[DFT-r2SCAN] monoclinic HfO2 in #14, Hf-site Be, charge 0, atom: O with 1 O at 1.49 Å and 1 Hf at 2.13 Å, 1.9 Å from the defect (remark: metastable, as the same atoms form a lower defect): ground-state Bader charge of O = -0.69 e, shift in the QTAIM atomic charge of O from its value in the defect-free crystal = 0.60 e
[r²SCAN on r²SCAN+rVV10 geometries] bare a-Al2O3, surface O atom (bonded to H and 2 Al; donating an H bond to O; 0.2 Å below the adsorbate-free surface's top heavy atom) beside reacted MeOH (split into CH3O (on Al) and H (on O)), areal coverage of 0.90 per square nanometer (remark: one small patch, and a learned potential made the glass; other products may be lower): ground-state Bader charge of O = -1.54 e, final-state Bader charge of O, including the core-hole charge = -0.88 e